First-principles data

1. aqueous oxidation of the Si-As bond of SiF3-AsH2 (a cluster model of arsenic-doped silicon) by HO2⁻, 3 extra explicit H2O, [etchant] = 1 M, multistep oxidation pathway: LC-ωPBE-D3(BJ)/SMD//B3LYP-D4 (remark: this method missed its lab check; the change with temperature is unreliable) log10 of the Eyring rate constant per bond (s⁻¹) at 80 °C and 1 M etchant 3.2
2. substitutional Mo on the Si site near the interface of amorphous SiO2 on monolayer MoS2, d = 6.9 Å from interface 2 into a-SiO2, local coordination 4 × O: r²SCAN+rVV10 (remark: one site in one model; shallow levels aren't counted) energetically favoured charge state with the Fermi level at the valence-band maximum of single-layer MoS2 1 e, most stable charge state for E_F at the CBM of single-layer MoS2 0.00 e